First-principles data

## cubic Sc-Hf-Ru-Pt compound ScHfRuPt (F-43m, No. 216), fixed ScHfRuCo cell
PBEsol results
density of states within about 0.2 eV of the Fermi energy: 0.683 states/eV per atom
average Fermi velocity: 4.771 10⁵ m/s
intraband plasma frequency ωp (isotropic average): 5.564 eV
ρ × λ (directional average): 9.225 10⁻¹⁶ Ω m²

## monoclinic K2GaBiO4 (potassium gallium bismuth oxide) (P2/m, No. 10)
MACE-MPA-0 (machine-learned potential) results
lowest Γ-point phonon frequency excluding acoustic modes (imaginary reported as negative): -139.3 cm-1

## rhombohedral LuNiF6 (lutetium nickel fluoride) (R-3, No. 148)
PET-OMat-S (machine-learned potential) results
bulk modulus B: 17 GPa

## MgO (P42/mnm)
HISS results
calculated energy gap: 6.1 eV
measured: MgO (rock-salt, Fm-3m): band gap 7.8 eV (approximate)

## rhombohedral AlGa4N2Sb3 (R3m, No. 160)
PBEsol results
volume per atom: 21 A^3/atom

## tetragonal Ta-Rh-Al compound TaRh2Al3 (P4mm, No. 99)
HSE06 results
calculated energy gap: 0.0 eV

## trigonal MgZn2F6 (magnesium zinc fluoride) (P-31m, No. 162), at a pressure of 8 GPa
HSE06 results
calculated lowest direct band-gap energy E_dir: 7.679 eV

## orthorhombic Cr-Rh compound CrRh5 (Cmmm, No. 65)
r²SCAN results
lowest Γ-point phonon frequency excluding acoustic modes (imaginary reported as negative): 140.6 cm-1